Calculated properties

When K substituting for Ba in Ba2ZnAl7 (P-4m2) (1 in 8) is calculated with DFT-r2SCAN (remark: doubtful), the ΔE_sub is 1.70 eV. When a (010)-oriented monoclinic Ca2Cu2Ga surface (C2/c, no. 15) (film 5.6 angstroms in thickness) is calculated with DFT-HSE06, the work function is 2.90 eV. We ran DFT-PBEsol on rhombohedral Pd7Ag6 (R-3m, no. 166) and found that its Hill shear modulus is 33.51 GPa, its E_VRH is 93.42 GPa, its single-crystal elastic constant C11 is 217.6 GPa, its single-crystal elastic constant C12 is 125.7 GPa, its single-crystal elastic constant C13 is 98.44 GPa and its single-crystal elastic constant C33 is 240.9 GPa. We ran DFT-r2SCAN on a (100)-oriented orthorhombic Sn2Ge3SeTe4 surface (Imm2, no. 44) (film 8.4 angstroms in thickness) and found that its ionization potential is 4.45 eV.